Calculated properties

Compound, Space group, System, Method, Remark, Result
AuPt₂CaO₆, C2/m, "O-site Cl (3-fold site), sublattice concentration 1/18", r2SCAN, "doubtful: the average over energy may be far from the value at the Fermi level itself, and can even change the other way", average DOS within approximately ±0.4 eV of the Fermi level 0.206 states/eV per atom
In₄N₃As, Cm, "In-site Si (next to 4 N), sublattice concentration 1/16", r2SCAN+SOC, -, average DOS within approximately ±0.4 eV of the Fermi level 0.105 states/eV per atom
NiNbTi, Ima2, "neutral missing Nb atom, calculated in a cell of 24 atoms", PBEsol, -, average DOS within approximately ±0.4 eV of the Fermi level 1.105 states/eV per atom
InPd₂Yb₂, P4/mbm, -, r2SCAN, "doubtful: the average over energy may be far from the value at the Fermi level itself, and can even change the other way", average DOS within approximately ±0.4 eV of the Fermi level 4.769 states/eV per atom
BaLa8Ir4, P-1, -, BEEF-vdW, -, average DOS within approximately ±0.4 eV of the Fermi level 0.958 states/eV per atom
Mo₂NbTa₄C₇, Cm, -, rev-vdW-DF2, -, average DOS within approximately ±0.4 eV of the Fermi level 0.402 states/eV per atom
AuYSi, P31m, "Au-site Li, sublattice concentration 1/9", PBEsol, -, average DOS within approximately ±0.4 eV of the Fermi level 0.229 states/eV per atom
CuSr₂Ba₂, P4/mmm, "neutral Sr-on-Ba antisite defect (14-fold site), calculated in a cell of 30 atoms", vdW-DF2, -, average DOS within approximately ±0.4 eV of the Fermi level 1.101 states/eV per atom
Nb₂TaC₃, C2/m, "neutral missing Nb atom (site 1 of 3), calculated in a cell of 36 atoms", r2SCAN+SOC, -, average DOS within approximately ±0.4 eV of the Fermi level 0.295 states/eV per atom
Bi₈Ni₃Y₄, P4̄m2, -, r2SCAN+rVV10, -, average DOS within approximately ±0.4 eV of the Fermi level 0.538 states/eV per atom
MgPdNiO4, Imma, "Ir substituting for Pd, 1 in 4", PBEsol, -, average DOS within approximately ±0.4 eV of the Fermi level 0.354 states/eV per atom; spin polarization near EF 38.29 %; total spin magnetic moment of the cell 6.473 μB; max. atomic spin moment ms 1.335 μB
AuCuO₂, I4₁22, "Au-site Sn, sublattice concentration 1/8", r2SCAN, -, average DOS within approximately ±0.4 eV of the Fermi level 0.467 states/eV per atom
Cu2GeS3, Imm2, "Sb substituting for S (next to 3 Cu and 1 Ge), 1 in 15", r2SCAN, -, average DOS within approximately ±0.4 eV of the Fermi level 0.204 states/eV per atom
BiIn₂Pt₉, P4/mmm, "neutral missing Pt atom (site 2 of 4), calculated in a cell of 24 atoms", HSE06, -, average DOS within approximately ±0.4 eV of the Fermi level 0.340 states/eV per atom
Al₂NP, P4̄m2, "neutral Cu interstitial defect, calculated in a cell of 32 atoms", PBEsol, -, average DOS within approximately ±0.4 eV of the Fermi level 0.076 states/eV per atom
YRhBi2, C2/m, "Ag substituting for Rh, 1 in 8", r2SCAN, "doubtful: the cells may differ in a second way, such as a distortion that only some of them made, so their differences needn't come from the stated change", average DOS within approximately ±0.4 eV of the Fermi level 0.503 states/eV per atom
MoTiZr₂C₄, R3m, "C-site P (next to 3 Mo and 3 Zr), sublattice concentration 1/16", PBEsol, "doubtful: the cell, or its vacuum, may be too small for this result", average DOS within approximately ±0.4 eV of the Fermi level 0.216 states/eV per atom
BiSnAu₃In₄, P3m1, "In-site Ge (site 4 of 4), sublattice concentration 1/16", r2SCAN, -, average DOS within approximately ±0.4 eV of the Fermi level 0.335 states/eV per atom
InNi₅P, P4/mmm, "neutral missing In atom, calculated in a cell of 28 atoms", LDA (VWN), -, average DOS within approximately ±0.4 eV of the Fermi level 0.957 states/eV per atom
Al₄NiRh₂Ir, Amm2, -, r2SCAN, -, average DOS within approximately ±0.4 eV of the Fermi level 0.403 states/eV per atom
CuRhIrBa, R3m, "Ir-site Ru, sublattice concentration 1/8", r2SCAN, -, average DOS within approximately ±0.4 eV of the Fermi level 0.557 states/eV per atom; spin polarization near EF -32.76 %; max. atomic spin moment ms 1.288 μB
Co₄ZrGe₆, I4̄2m, -, HSE06, -, average DOS within approximately ±0.4 eV of the Fermi level 0.402 states/eV per atom
MnCo2Sn, Fm-3m, "Cd substituting for Sn, 25% Cd", r2SCAN, -, average DOS within approximately ±0.4 eV of the Fermi level 0.678 states/eV per atom; spin polarization near EF -15.73 %; total spin magnetic moment of the cell 20.82 μB; max. atomic spin moment ms 3.278 μB
BiCu₆SbSe₈, Amm2, -, OFR2, -, average DOS within approximately ±0.4 eV of the Fermi level 0.577 states/eV per atom